Computed values

## B1 yttrium monosulfide(001) slab, film thickness 13.6 Å
HSE results
remark: doubtful: it includes the strain energy of another functional's geometry
surface energy σ: 0.56 J m-2

## RhNi3Al4(110) slab (#123), film thickness 10.2 Å
r2SCAN+rVV10 results
surface energy σ: 2.05 J m-2

## Co3GaAl2(110) slab (#123), film thickness 8.0 Å
LDA results
remark: doubtful: it includes the strain energy of another functional's geometry
surface energy σ: 2.33 J m-2

## LaAgZn2(110) slab (#225), film thickness 12.1 Å
r²SCAN results
surface energy σ: 0.92 J m-2

## SnZrBr6(11-20) slab (#148), film thickness 13.6 Å
rMS-RPBEl results
remark: doubtful: it includes the strain energy of another functional's geometry
surface energy σ: -0.08 J m-2

## SrMg2Ag2Sn2 (R-3m), (10-10) surface, 4.1 Å film
r2SCAN+D3(BJ) results
remark: doubtful: it includes the strain energy of another functional's geometry
surface energy σ: 0.99 J m-2

## GdP5(001) slab (#11), film thickness 15.5 Å
CHGNet 0.3.0 (machine-learned potential) results
remark: doubtful: the cells may differ in a second way, such as a distortion that only some of them made, so their differences needn't come from the stated change
surface energy σ: 0.50 J m-2

## CrIr(100) slab (#65), film thickness 8.6 Å
r²SCAN results
remark: doubtful
surface energy σ: 2.34 J m-2

## ScPdAuZn(110) slab (#216), film thickness 9.0 Å
HISS+SOC results
remark: doubtful: it includes the strain energy of another functional's geometry
surface energy σ: 1.23 J m-2

## ordered In0.5Al0.5Sb0.5As0.5(11-20) slab (#156), film thickness 13.0 Å
GGA-PBEsol results
surface energy σ: 0.51 J m-2

## YCo2Ge2(100) slab (#129), film thickness 6.0 Å
r²SCAN results
surface energy σ: 1.60 J m-2

## magnesium tetraboride(001) slab (#62), film thickness 3.7 Å
r²SCAN results
surface energy σ: 2.28 J m-2

## ordered Hg0.25Zn0.75Te(010) slab (#8), film thickness 8.7 Å
PBEsol+D3(BJ) results
remark: doubtful: it includes the strain energy of another functional's geometry
surface energy σ: 0.53 J m-2

## ScPtGe (Pnma), (001) surface, 14.8 Å film
HSE03 results
remark: doubtful: it includes the strain energy of another functional's geometry
surface energy σ: 1.86 J m-2

## α-quartz germanium dioxide(10-11) slab, film thickness 13.8 Å
AM05 results
remark: doubtful: it includes the strain energy of another functional's geometry
surface energy σ: 1.23 J m-2

## MgHfNi2Bi2(110) slab (#122), film thickness 8.7 Å
MS1 results
remark: doubtful: it includes the strain energy of another functional's geometry
surface energy σ: 1.27 J m-2

## Co5BSi2(101) slab (#140), film thickness 3.8 Å
SevenNet-l3i5 (machine-learned potential) results
surface energy σ: 1.97 J m-2

## Hf2Nb2CN2(100) slab (#44), film thickness 11.0 Å
r²SCAN results
surface energy σ: 1.74 J m-2

## NbRu3Ni2Al4(010) slab (#38), film thickness 6.3 Å
r2SCAN+rVV10 results
surface energy σ: 2.52 J m-2

## BaPd2InAl(100) slab (#129), film thickness 6.8 Å
r2SCAN+rVV10 results
surface energy σ: 0.96 J m-2

## CdCo2F6 (P-31m), (10-10) surface, 13.4 Å film
r2SCAN+rVV10 results
remark: doubtful: it includes the strain energy of another functional's geometry
surface energy σ: 1.00 J m-2

## CaZrV2O8(100) slab (#119), film thickness 10.5 Å
HISS+SOC results
remark: doubtful: it includes the strain energy of another functional's geometry
surface energy σ: 0.49 J m-2

## IrPdSi2 (P21/m), (010) surface, 5.3 Å film
PET-OMat-S (machine-learned potential) results
surface energy σ: 1.65 J m-2

## LaPtBN(100) slab (#129), film thickness 7.6 Å
PET-OMAD-S (machine-learned potential) results
surface energy σ: 1.35 J m-2

## LaNi2BiAs (P4/nmm), (100) surface, 4.4 Å film
GGA-PBEsol results
remark: doubtful: the cells may differ in a second way, such as a distortion that only some of them made, so their differences needn't come from the stated change
surface energy σ: 0.84 J m-2

## Ti4Co(100) slab (#87), film thickness 14.0 Å
BLYP results
remark: doubtful: it includes the strain energy of another functional's geometry
surface energy σ: 1.53 J m-2

## ordered Cd0.25Hg0.75S0.5Te0.5(11-20) slab (#160), film thickness 6.6 Å
GGA-PBEsol results
surface energy σ: 0.20 J m-2

## ordered Y2Si0.5Ge0.5S(100) slab (#119), film thickness 11.3 Å
r2SCAN+SOC results
remark: doubtful: it includes the strain energy of another functional's geometry
surface energy σ: 0.79 J m-2

## Nb5V(100) slab (#12), film thickness 9.7 Å
r²SCAN results
surface energy σ: 2.28 J m-2

## NaBeP(11-20) slab (#194), film thickness 5.5 Å
r²SCAN results
surface energy σ: 1.05 J m-2

## Ba2N2At(010) slab (#15), film thickness 4.4 Å
HISS results
remark: doubtful: it includes the strain energy of another functional's geometry
surface energy σ: 0.40 J m-2

## ordered In0.6Al0.4P0.8As0.2(100) slab (#5), film thickness 13.6 Å
r²SCAN results
surface energy σ: 1.55 J m-2